Computed values

Formula & Symmetry & Case & Theory & Remark & Result \\
\hline
W2GeSi3 & Amm2 & - & DFT (LDA) & doubtful: it includes the strain energy of another functional's geometry & formation energy from the elements -0.31 eV/atom \\
lacunar spinel Mo4GaSe8(001) surface & - & t_film = 10.1 Å & DFT (PBEsol) & - & net spin moment 0.05 μB/atom \\
Bi3SbTe6 & - & sheet & DFT (PBE) & - & mean nearest-neighbor separation 2.991 Å; vertical distance between the top and bottom atoms 6.556 Å; cell parameter a 4.384 Å; length of lattice vector b 10.98 Å; average distance from Sb to its 3 nearest neighbors 3.015 Å; average distance from Bi to its 3 nearest neighbors 3.025 Å \\
RuRhAl2 & #123 & gold substituting for rhodium, Au doping level: 25% & DFT (PBE) & - & electronic density of states near the Fermi level (within about 0.4 eV) 0.218 states/eV per atom \\